compound & symmetry & system & method & calculated band gap [eV] \\
\hline
cubic Ba₂TiSnO₆ & No. 225 & at 6 GPa & HSE & 4.89 \\